- GaN (gallium nitride), complex of Mn incorporated on the Ga sublattice and S incorporated on the N sublattice, charge +1, spin 2, about Cs symmetry, nucleus: Ga with 4 N at 1.94 to 1.96 Å, 3.29 Å from the atom with the most spin, mean of 2 alike: r2SCAN on HSE06 geometries (remark: the sign means little, as η is near 1) e²qQ/h for ⁶⁹Ga 4.15 MHz
- monoclinic ZrO2 [P21/c], Ga on Zr's site next to Ta on Zr's site, charge +1, spin 1/2, about C1 symmetry, nucleus: Ga with 6 O at 1.91 to 2.15 Å, part of the defect, 2.15 Å from the atom with the most spin: r2SCAN on HSE06 geometries (remark: a lower, rearranged state exists) e²qQ/h for ⁶⁹Ga 20.1 MHz, N↑ − N↓ in the atom's Voronoi cell -0.008 electrons
- β-Ga2O3 [C2/m], Li on Ga's site next to S on O's site, charge +1, spin 1/2, on the Ga site with 4 O at a mean 1.84 Å and the O site with 3 Ga at a mean 1.91 Å, about C1 symmetry, nucleus: Ga with 4 O at 1.81 to 1.94 Å, 2.94 Å from the atom with the most spin: DD-PBE0 on HSE06 geometries (remark: this charge is never the stable one) e²qQ/h for ⁶⁹Ga 47.1 MHz, N↑ − N↓ in the atom's Voronoi cell 0.003 electrons